{"formula": "WRhNi2", "sg": "I4/mmm", "case": "-1.5% biaxial strain in the (100) plane", "xc": "MN15-L", "mean Fermi velocity [10⁵ m/s]": 3.537}
{"formula": "Bi₄In₄HgTe", "sg": "#160", "xc": "r2SCAN", "volume [Å³ per atom]": 38.1}
{"formula": "Ni₁₂Zr₂Si₇", "sg": "#147", "case": "-3.6% biaxial strain in the (11-20) plane", "xc": "r2SCAN+rVV10", "calculated band gap [eV]": 0.00}
{"formula": "Pt6AlIn", "sg": "I4/mmm", "xc": "r2SCAN", "density of states within about 0.4 eV of the Fermi level [states/eV per atom]": 0.615}
{"formula": "SnGe₂C₃Si₂", "sg": "#1", "case": "+2.4% biaxial strain in the (001) plane, other dimensions held", "xc": "HSE06", "calculated band gap [eV]": 0.56}
{"formula": "Zr2WAl", "sg": "P4/mmm", "case": "on the lattice of Ti2WAl", "xc": "r2SCAN", "density of states within about 0.2 eV of the Fermi level [states/eV per atom]": 0.529, "mean Fermi velocity [10⁵ m/s]": 4.868, "shear modulus (Hill average) [GPa]": 85.01, "Young's modulus (Hill average) [GPa]": 228.2, "elastic constant C11 [GPa]": 335.4, "elastic constant C12 [GPa]": 217.7}
{"formula": "Mg₂Fr₄Se₃O", "sg": "#8", "xc": "r2SCAN", "hole mass (harmonic mean over directions) [m_e]": 2.842}
{"formula": "IrCoV₂Si₂", "sg": "#115", "case": "on the lattice of Nb2CoIrSi2", "xc": "HLE17", "calculated smallest direct gap [eV]": 0.518}
{"formula": "Sn₃Ag₆In₂Sr₄Ge₅", "sg": "#42", "xc": "PBEsol", "formation energy [eV per atom]": -0.37}
{"formula": "Cu₃Co", "sg": "#139", "xc": "PBEsol", "formation energy [eV per atom]": 0.18}
{"formula": "wolframite-type NbInO₄", "case": "+1.6% uniaxial strain along [100], other dimensions held", "xc": "HSE06", "calculated band gap [eV]": 4.70}
{"formula": "B4P2BiSb", "sg": "P3m1", "xc": "PET-OMAD-S (machine-learned potential)", "elastic constant C44 [GPa]": 67.32, "Poisson's ratio (Hill average)": 0.221, "longitudinal speed of sound in a polycrystal [km/s]": 6.217, "transverse speed of sound in a polycrystal [km/s]": 3.720, "elastic Debye temperature [K]": 496.0}
{"formula": "Mg₂Be₄SeTe₅", "sg": "#8", "xc": "r2SCAN", "density [g/cm³]": 4.425, "mean distance to the nearest neighbour [Å]": 2.437, "lattice constant a [Å]": 13.73, "lattice constant b [Å]": 4.115, "lattice constant c [Å]": 11.82, "β of the conventional cell [°]": 115.7}
{"formula": "SrYAuS3", "sg": "P21/m", "xc": "HSE06", "calculated smallest direct gap [eV]": 1.032}
{"formula": "Tl₂SCl₄Br₂", "sg": "#139", "xc": "PET-OMat-S (machine-learned potential)", "volume [Å³ per atom]": 29.3}
{"formula": "Ga₆Au₃Pd", "sg": "#156", "case": "at 16 GPa", "xc": "PBEsol", "volume [Å³ per atom]": 16.3}
{"formula": "LaTaN2O", "sg": "Fmmm", "case": "+0.75% biaxial strain in the (001) plane", "xc": "HSE06", "lattice constant a [Å]": 7.946, "lattice constant b [Å]": 8.062, "lattice constant c [Å]": 8.208, "density [g/cm³]": 9.193, "mean distance to the nearest neighbour [Å]": 2.147, "shortest distance from Ta to its first shell of neighbours [Å]": 2.044}
{"formula": "Sn₄Hg₄S₂Te₅Se", "sg": "#10", "xc": "r2SCAN", "density of states within about 0.4 eV of the Fermi level [states/eV per atom]": 0.334}
{"formula": "CsCl-type CdCa", "xc": "rVV10", "remark": "doubtful: it includes the strain energy of another functional's geometry", "energy relative to the Pnma structure [meV/atom]": -64.54}
{"formula": "CaCoGe", "sg": "P4/nmm", "case": "at 6 GPa", "xc": "r2SCAN", "elastic constant C33 [GPa]": 133.5, "elastic constant C44 [GPa]": 43.68, "Poisson's ratio (Hill average)": 0.270, "longitudinal speed of sound in a polycrystal [km/s]": 5.650, "transverse speed of sound in a polycrystal [km/s]": 3.172, "elastic Debye temperature [K]": 406.3}
{"formula": "H₄MnSb₃NS₆", "sg": "#146", "xc": "PET-OMat-S (machine-learned potential)", "volume [Å³ per atom]": 19.7}
{"formula": "In₂AgAu₂Pd", "sg": "#160", "xc": "LDA", "density of states within about 0.2 eV of the Fermi level [states/eV per atom]": 0.395}
{"formula": "Co₂Lu₂Y₂Mg₃", "sg": "#6", "xc": "r2SCAN", "calculated band gap [eV]": 0.00}
{"formula": "KV2S2O", "sg": "P4/mmm", "case": "+1.6% biaxial strain in the (001) plane", "xc": "PET-OMat-S (machine-learned potential)", "energy relative to the unstrained cell [meV/atom]": 6.509, "mean in-plane stress, positive in tension [GPa]": 3.325}
{"formula": "FeCo4Ni8", "sg": "C2/m", "case": "at 6 GPa", "xc": "PBEsol", "lattice constant a [Å]": 7.726, "lattice constant b [Å]": 3.429, "lattice constant c [Å]": 10.05, "density [g/cm³]": 9.530, "mean distance to the nearest neighbour [Å]": 2.418, "shortest distance from Fe to its first shell of neighbours [Å]": 2.430}
{"formula": "MnB₄", "sg": "#71", "xc": "r2SCAN+SOC", "density of states within about 0.2 eV of the Fermi level [states/eV per atom]": 0.099, "largest spin moment on one atom [μB]": 0.715, "largest orbital moment on one atom, in size [μB]": 0.001}
{"formula": "FeMo₃", "sg": "#223", "case": "on the lattice of V3Fe", "xc": "PBEsol", "remark": "doubtful: two programs disagree under PBEsol", "largest spin moment on one atom [μB]": 0.398}
{"formula": "Cd₄Se₃Te", "sg": "#8", "xc": "MACE-MPA-0 (machine-learned potential)", "volume [Å³ per atom]": 31.9}
{"formula": "Au₃Li₂Ce", "sg": "#123", "xc": "SevenNet-l3i5 (machine-learned potential)", "volume [Å³ per atom]": 18.5}
{"formula": "AlBN2", "sg": "P-4m2", "case": "+3% biaxial strain in the (110) plane", "xc": "WC", "hole mass (harmonic mean over directions) [m_e]": 0.786}
{"formula": "MgSnSSe", "case": "2D form", "xc": "WC", "remark": "doubtful", "ionization energy [eV]": 5.75}
{"formula": "PbZrMg₂O₆", "sg": "#146", "case": "+3% biaxial strain in the (0001) plane", "xc": "SCAN", "electron effective mass [electron masses]": 0.55}